When an O vacancy (charge 0; 4.2 Å into the amorphous Al2O3 from the interface; nearest its centre are Al at 1.5 Å, Al at 1.8 Å and Al at 1.9 Å) in a stack of non-crystalline ZrO2 layer over a non-crystalline Al2O3 underlayer is calculated with PBEsol on HSE06 geometries (remark: atoms' shifts narrowly missed their lab check; one small model of the interface), the mean initial-state O 1s core-level shift (CLS) in binding energy due to the defect for 2 atoms at 2.7 Å from its centre is -0.14 eV, the defect-induced initial-state O 1s CLS of a single atom at 2.8 Å from the centre of the defect is 0.18 eV, the defect-induced initial-state O 1s CLS of a single atom at 2.9 Å from the centre of the defect is -0.13 eV, the defect-induced ΔEB(O 1s) (initial state, one atom 3.1 Å from the defect center, lower of 2 distinct values there) is -0.09 eV, the defect-induced initial-state O 1s binding-energy shift for one atom 3.1 Å from the defect center (higher-valued of 2 site types at that distance) is 0.05 eV and the mean initial-state Al 2p core-level shift (CLS) in binding energy due to the defect for 2 atoms at 3.1 Å from its centre is 0.00 eV.
When an ordered monolayer of C6H6O (R-OH → RO* + ½ H2, R = phenyl) on pristine Ir(111) is calculated with r²SCAN+rVV10 on rev-vdW-DF2 geometries (remark: this kind of calculation missed its lab check; at one density or more, a ring has leant over, and binds through its carbons), the surface density that minimises the energy per adsorbed molecule (3.93, 4.49 and 5.24 compared) is 3.93 molecules/nm².
When a W atom (in F5W; bonded to 5 F, and to O of the surface) of the adsorbed product of the step O-H* + WF6 → O-WF5* + HF on amorphous Al2O3 with 7.2 OH per nm² (coverage 0.90 per nm²) is calculated with r²SCAN on r²SCAN+rVV10 geometries (remark: one small patch, and a learned potential made the glass; the surface is metastable, as it has a lower form; the product may have lower forms), the Bader charge on W in the ground state is 3.32 e.
When the aqueous-phase reaction SiH3-SiH3 + OH⁻ (Si–Si cleavage, Si cluster model) (extra explicit waters: 2, etchant: 1 M, mechanism: associative) is calculated with PBE0-D3(BJ)/SMD//B3LYP-D4 (remark: this method missed its lab check; the change with temperature is unreliable), the log10(k_Eyring/s⁻¹) per bond at 80 °C with 1 mol/L etchant is 5.6.
When Sr on Zr's site in monoclinic ZrO2 (P21/c) (net spin 1 μB at charge +1 and 0 μB at charge 0) is calculated with HISS (remark: the same atoms are lower as another defect; the host also self-traps holes; such values missed their lab check), the vertical valence-band-to-defect transition energy, initial charge +1 is 2.86 eV.
When the reaction In(CH3)2* → InCH3* + CH3* (decomposition of an adsorbed fragment; the group's CH3 moves to a surface In atom that is three or more bonds from its site, and its In atom bonds to a surface N atom that is two bonds from its site) at two bonded surface atoms (In-H and N-In(CH3)2) on otherwise clean InN(10-10) (1.61 nm² cell) is calculated with HSE06-D3(BJ)//r²SCAN+rVV10 (remark: not checked against measurements; the initial surface has a lower form; the surface rearranged as it relaxed), the reaction energy (ΔE_rxn) is -0.21 eV and the reaction energy for forming the product at the most favourable site found is -1.06 eV.
We ran harmonic transition-state theory on RPBE//rev-vdW-DF2 on the surface reaction MoOCl4* + H* ⟶ MoOCl3* + HCl* over Si-terminated Mo3Si(110) with 14.8 nm⁻² of preadsorbed H (cell cross-section 1.35 nm^2) (remark: the layer rearranges into a higher form than its reference, and a lower one may exist; it may split as it lands; the barrier may be too high, as the path starts above the reactants' lowest state; the barrier may be too low, as DFT didn't follow the whole path; may be too fast, as any rise to the separated fragments isn't counted) and found that its log10 k_fwd (s⁻¹ per site, unit coverages) at 200 °C is -3.5, its log10 k_fwd (s⁻¹ per site, unit coverages) at 300 °C is -0.5 and its log10 k_fwd (s⁻¹ per site, unit coverages) at 400 °C is 1.7.
We ran r2SCAN on an O atom (bonded to 1 In and 2 Ga; 3.85 Å from the defect) at interstitial H (charge -1; as a hydroxyl; nearest metals Ga at 2.3 Å, In at 2.5 Å, In at 2.5 Å, In at 2.8 Å and Ga at 3.1 Å) in amorphous indium-gallium oxide (1:2 In:Ga) (remark: such values missed their lab check; a learned potential made the glass; metals trap two of the electrons, and in HSE06 such forms are almost never as stable as charge +1; includes a lasting rearrangement of the glass) and found that its ¹⁷O quadrupolar coupling constant C_Q is -5.39 MHz and its ηQ is 0.88.
We ran LC-ωPBE-D3(BJ)/SMD//B3LYP-D4 on the breaking of the Si-O bond in a cluster model of SiO2, SiF3-OSiH3, on reaction with OH⁻ in the aqueous phase (6 additional explicit water molecules, 1 M etchant, associative pathway, not the lowest path found) (remark: this method missed its lab check; rough, as a constrained structure stands in for a saddle) and found that its Gibbs free energy barrier at 25 °C (largest rise from the reactants or any preceding minimum) is 47.2 kJ/mol.
We ran HSE06 ΔSCF on r²SCAN geometries on a complex of an In dopant on a Ga site and a Be dopant on a Ga site in beta-Ga2O3 (charge -1, on the Ga site with 4 O at 1.84 to 1.87 Å and the Ga site with 6 O at 1.94 to 2.07 Å, atom: In with 6 O at 2.08 to 2.27 Å, part of the defect) (remark: such values missed their lab check, which had only other elements) and found that its In 3d core-level binding energy shift relative to substitutional In on the Ga site in charge state 0 is -0.37 eV.
When a complex of a Mn dopant on a Ga site and a Li dopant on a Ga site in hexagonal GaN (q = 0, S = 1, approx. Cs point group) is calculated with DD-PBE0 on HSE06 geometries, the total net spin on gallium atoms is 0.10 electrons, the total net spin on lithium atoms is 0.00 electrons, the total net spin on manganese atoms is 2.05 electrons and the total net spin on nitrogen atoms is -0.15 electrons.
We ran r2SCAN on an interstitial H atom in 2H-WS2 (total magnetic moment 1 μB for q = 0 and 0 μB for q = -1) (remark: such values missed their lab check) and found that its emission linewidth at 0 K for hole capture by the -1 charge state is 0.11 eV.
When the mean spectrum of 8 random O atoms in amorphous In-Ga-Zn oxide (In:Ga:Zn = 2:1:2) (defect-free, quenched sample 6, 1 eV broadening, energy scale calibrated to ZnO's measured peak) is calculated with r²SCAN with half a core hole (remark: not checked against measurements; a learned potential made the glass), the peak absorption cross section at the oxygen K edge (1st peak out of 2) is 0.92 Mb and the maximum cross-section σ_max of O K-edge absorption peak 2 of 2 is 0.87 Mb.
When a W substitutional in diamond-cubic Ge (total magnetic moment 2 μB for q = 0 and 1 μB for q = -1) is calculated with HSE06 (remark: the spin is unsure), the trap level Et − Ev (0/1-) is 0.72 eV and the trap depth Ec − Et (0/1-) is 0.07 eV.
When Mn/1H-MoSe2 free-standing monolayer with a four-Se vacancy cluster made of two adjacent empty columns (one Mn atom) is calculated with RPBE on r²SCAN+rVV10 geometries (remark: the same calculation in r2SCAN+rVV10 missed its lab check; the path didn't fully converge), the energy at the penetration transition state, referenced to the free atom is -2.36 eV and the energy difference between the penetration transition state and an adatom on the pristine sheet, positive if the transition state is higher is -2.19 eV.
When an added nitrogen atom in amorphous Ta50N32O18 (one cell, maximum saddle on the easiest long-range path, surrounding Ta at 1.98, 2.03, 2.08, 2.13 Å, zero-point energy excluded) is calculated with PBEsol on rescaled r²SCAN geometries (remark: not checked against measurements; a most stable site has a host atom moved to another place, and a lower one may have been missed; an unconverged hop may be higher; exchange with the host's own atoms wasn't searched, and may be easier; for H in metallic glasses such barriers are mostly above the measured ones; a learned potential made the glass), the activation barrier for diffusion is 2.11 eV.
We ran HSE06 on interstitial O near the interface of amorphous Al2O3 on amorphous InGaZnO4 (3.0 Å into the amorphous InGaZnO4 from interface 2, bonded to 1 In + 1 O + 1 Zn at charge 0, bonded to 1 Al + 2 In + 1 Zn at charge -2) (remark: one site in one model; a metastable level; the glass itself may hold the carrier; not converged with the cell's size; its depth differs with its charge; this method missed its lab check) and found that its (0/-1) charge transition level above the VBM of amorphous InGaZnO4 is 1.83 eV, its CTL (0/-1) depth below the a-InGaZnO4 CBM is 0.80 eV, its (0/-1) charge transition level above the VBM of amorphous Al2O3 is 1.73 eV and its CTL (0/-1) depth below the a-Al2O3 CBM is 3.71 eV.
We ran r²SCAN+rVV10 on a single Au adatom on W(110), with half a layer of O in threefold hollows (2×1) (unreacted with the surface) (remark: this method missed its lab check) and found that its atomic binding energy to the surface, referenced to the atom in vacuum (positive if bound) is 3.49 eV.
We ran HSE06 on a complex of an interstitial Li atom and a C dopant on an O site in alpha-quartz SiO2 (lowest-energy structure taken separately for each charge) (remark: the supercell may bias an open shell's anisotropy; not checked against measurements) and found that its minimum principal component of the elastic dipole tensor for q = 0 (positive = expansive) is -3.1 eV, its intermediate eigenvalue of the elastic dipole tensor in charge state 0 (positive for lattice expansion) is 3.6 eV and its maximum eigenvalue of the elastic dipole tensor Pij for q = 0 (positive = expansive) is 5.6 eV.
When the gas-phase protolysis InCp + CH3C(O)OH → In(CH3C(O)O) + CpH is calculated with transition-state theory with Eckart tunneling on PBE0-D3(BJ)//ωB97X-D3(BJ) (remark: the same calculation in ωB97M-V missed its lab check on rates), the log10 rate constant (cm3 molecule-1 s-1, 100 °C, high-P limit) is -19.2, the log10 rate constant (cm3 molecule-1 s-1, 200 °C, high-P limit) is -18.2, the log10 rate constant (cm3 molecule-1 s-1, 300 °C, high-P limit) is -17.5 and the log10 rate constant (cm3 molecule-1 s-1, 400 °C, high-P limit) is -17.0.
We ran r2SCAN on interstitial W in monoclinic HfO2 (P21/c) (net spin 0 μB at charge +2 and 1 μB at charge +1) (remark: the carrier changes its orbital on the way; from an extrapolated curve; such barriers missed their lab check, and real ones can be far lower) and found that its classical activation energy for electron capture at charge +2, from the CC diagram is 0.01 eV.
When N2H4/InP(110), clean surface (associative (non-dissociative) adsorption at 0.68 nm⁻²) is calculated with HSE06-D3//r²SCAN+rVV10 (remark: the same calculation in r2SCAN+rVV10 missed its lab check), the adsorption energy (negative if bound) is -1.36 eV.
We ran harmonic transition-state theory on r²SCAN+rVV10//rev-vdW-DF2 on the reaction Ru(CH2CHCH2)2(cod)* → Ru(CH2CHCH2)(CH2CCH2)(cod)* + H* on Ru(0001) precovered with 7.5 CO per nm² (1.59 nm² cell, cod: 1,5-cyclooctadiene) (remark: the same calculation in rev-vdW-DF2 missed its lab check on clean surfaces' barriers; any barrier to entering the layer is left out; may be too fast, as any rise to the separated fragments isn't counted) and found that its log10 of the reactive sticking probability at 300 °C, assuming no blocking by the layer is 0.0.
When Zn(C2H5)2 adsorbed on Pt(111) is calculated with RPBE//rev-vdW-DF2 (remark: the same calculation in rev-vdW-DF2 missed its lab check; some starts fell apart, so it may be short-lived), the adsorption energy E_ads (negative = bound) is -0.33 eV and the formation energy E_f with respect to solid zinc and gaseous CH4 and H2 is 3.44 eV.
When an In atom (bonded to 5 O and 1 H; to 6 O without the defect; 2.21 Å from the defect) at an O vacancy holding one H (charge +1; as H on metal; the missing O was bonded to 1 In, 1 Ga and 2 Zn; nearest metals Zn at 1.9 Å, Zn at 1.9 Å, In at 2.2 Å, Ga at 2.5 Å and Ga at 3.6 Å) in amorphous In-Ga-Zn oxide (In:Ga:Zn = 1:4:1) is calculated with r2SCAN (remark: not checked against measurements; a learned potential made the glass; without the cell's charged background, about 0.2 eV higher per unit of positive charge; with the core hole its sign may differ), the initial-state In 1s core-level binding energy shift relative to the In average in the defect-free film is 0.28 eV and the ΔEB(In 1s, initial state) with respect to the same site in the defect-free cell is 0.14 eV.
When the band of the rock of NH2 bonded to Si (mixed with the Si-N stretch of NH2 bonded to Si; motion of the slab's own bonds; the lower in wavenumber of 2 such; one mode per cell) at the reacting site after the step N-H* + N-Hf(NH2)3* → (N)2Hf(NH2)2* + NH3 (earlier: HfCl4 binds at N-H and loses Cl as HCl, then NH3 replaces the grafted group's Cl with NH2, releasing HCl (three times)) on (0001) surface of β-Si3N4 bearing 6.0 NH2 and 6.0 NH per square nanometer (supercell cross-section 1.5 nm²) is calculated with PBEsol (remark: not checked against measurements; the product may have lower forms; less sure, as it couples to atoms that were held; rough, from few k-points), the integrated IR absorption intensity per cell, summed over both in-plane polarisations is 67 km/mol.
When atomic H adsorbed on Ni/Si-terminated NiSi(111) precovered with 5.2 I per nm² (1.16 nm² cell) is calculated with rev-vdW-DF2, the net atoms-in-molecules (AIM) charge of the adsorbate is -0.62 e, the adsorption-induced work function change is 0.00 eV and the maximum harmonic vibrational wavenumber of the adsorbate is 2031 cm⁻¹.
When Pca2₁ Hf0.5Zr0.5O2 with 6.25% Sr on cation sites, compensated by vacancies on 3.12% of O sites ((111) layer, +2% biaxial strain, one quasi-random Hf15Zr15Sr2O62 structure, lowest polarization-inversion path found with no constraint on the path, 32 formula units) is calculated with r²SCAN+rVV10 (remark: not checked against measurements), the energy barrier to polarisation reversal, ΔEb is 27.1 meV per formula unit.
We ran r²SCAN on HSE06 geometries on La on Zr's site next to La on Zr's site in ZrSiO4 (I41/amd) (charge +2, spin 2, about C2 symmetry, nucleus: O with 1 Si at 1.66 Å, 1 Zr at 2.15 Å and 1 La at 2.73 Å, 5.14 Å from the atom with the most spin, mean of 2 alike) (remark: the defect's images may have set the spin's place) and found that its ¹⁷O CQ is -6.66 MHz and its spin-up minus spin-down electron count in the atom's Voronoi cell is 0.436 electrons.
We ran HSE06 on r²SCAN geometries on substitutionally Ce-doped Zn2SnO4 (P4122) (12.5% of Zn sites, 3.1×10²¹ cm⁻³) (neutral dopant in a periodic supercell, site coordinated by 4 O, undoped r2SCAN lattice parameters, without SOC) (remark: this method missed its lab check) and found that its electron optical mass parallel to c for the rigid-band host at equal carrier concentration is 0.556 m_0 and its Drude effective mass transverse to the c axis of the dopant-free host with the same number of electrons in rigid bands is 0.573 m_0.
We ran r²SCAN+rVV10 on the reaction Ta-N + H2S → Ta-SH + H-N of one molecule with one Ta-N bond in non-crystalline Ta3N5 (at one 2.01 Å bond picked for a low transition state and as typical, with the attacked Ta bonded to 5 N, and the leaving N to 3 Ta at angles of 101° and 141° to the bond, in the product) (remark: a learned potential made the glass; other bonds change too; the molecule falls apart with no barrier; the attacked bond doesn't fully break) and found that its net charge on the attacked Ta by Bader partitioning is 2.48 e, its QTAIM charge of the leaving N atom is -1.54 e, its QTAIM charge of the molecule's S atom is -0.63 e and its partial charge (Bader) on the transferred H is 0.40 e.
We ran r²SCAN with HSE06 band edges on an Ag dopant on an Al site in luzonite-type Ga3AlAs4 (chemically ordered alloy) (remark: unreliable, as a larger cell changes the relaxation energy greatly) and found that its relaxation energy E_rel (hole capture, initial charge -2) is 0.13 eV and its mean phonon energy Eph for capture of a hole by the -2 charge state is 16 meV.